[r2SCAN meta-GGA] hexagonal Ru in No. 194, (0001) cleavage with Zn replacing Ru atoms at the fracture plane, Zn areal density 3.95 nm⁻², i.e. 1 per 4 in-plane primitive cells, uncharged cell, interlayer spacing 2.13 Å at the cut (remark: r2SCAN probably overstates the clean faces' magnetism): rigid decohesion energy at an opening of 0.25 Å = 0.423 J m⁻², rigid decohesion energy at an opening of 0.45 Å = 1.038 J m⁻², rigid decohesion energy at an opening of 0.55 Å = 1.379 J m⁻², rigid decohesion energy at an opening of 0.65 Å = 1.718 J m⁻², rigid decohesion energy at an opening of 0.9 Å = 2.512 J m⁻², rigid decohesion energy at an opening of 1.4 Å = 3.702 J m⁻²
[r2SCAN meta-GGA] CdSe in F-43m, cleavage on the (110) plane, cut between atomic planes 2.17 Å apart, with Cd and Se outermost on both sides: rigid decohesion energy at an opening of 0.15 Å = 0.037 J m⁻², rigid decohesion energy at an opening of 0.3 Å = 0.126 J m⁻², rigid decohesion energy at an opening of 0.45 Å = 0.241 J m⁻², rigid decohesion energy at an opening of 0.6 Å = 0.366 J m⁻², rigid decohesion energy at an opening of 0.8 Å = 0.530 J m⁻², rigid decohesion energy at an opening of 1.05 Å = 0.710 J m⁻²
[r2SCAN meta-GGA] cubic Rh in No. 225, brittle cleavage on a (111) plane containing an interstitial hydrogen layer, H coverage of the plane 31.98 atoms nm⁻² or 2 per primitive 1×1 cell, no net cell charge, cleavage through a 2.19 Å interlayer gap (remark: the guests' form in the crystal is probably only metastable): rigid decohesion energy at an opening of 0.25 Å = 0.280 J m⁻², rigid decohesion energy at an opening of 0.45 Å = 0.697 J m⁻², rigid decohesion energy at an opening of 0.65 Å = 1.121 J m⁻², rigid decohesion energy at an opening of 0.9 Å = 1.569 J m⁻², rigid decohesion energy at an opening of 1.4 Å = 2.138 J m⁻², rigid decohesion energy at an opening of 2.2 Å = 2.512 J m⁻²